Calculated properties

Crystal, System, Theory, Remark, ⁷¹Ga quadrupole coupling C_Q (eQV_zz/h) [MHz]
a-InGaZnO (In:Ga:Zn = 3:2:1), "Ga atom (bonded to 4 O; 3.75 Å from the defect) at an O vacancy (charge +2; the missing O was bonded to 2 In, 1 Ga and 1 Zn; nearest metals Zn at 2.5 Å, In at 2.8 Å, Ga at 2.8 Å, In at 3.3 Å and In at 3.5 Å)", LAK on r²SCAN geometries, such values missed their lab check; a learned potential made the glass; includes a lasting rearrangement of the glass, -15.3
a-InGaZnO4 obtained at a quenching rate of 3 K ps⁻¹, "Ga atom (bonded to 5 O; 3.50 Å from the defect) at an O vacancy (charge 0; the missing O was bonded to 1 In, 1 Ga and 2 Zn; nearest metals In at 1.5 Å, Ga at 1.8 Å, Zn at 2.2 Å, Zn at 2.7 Å and Ga at 3.5 Å)", HSE06 on r²SCAN geometries, such values missed their lab check; a learned potential made the glass; includes a lasting rearrangement of the glass, -11.3